formula; case; theory; remark; σ (uniaxial, tension positive) [GPa]
zinc-blende ZnS; uniaxial [111] strain of -0.75%; PBEsol; doubtful; -1.074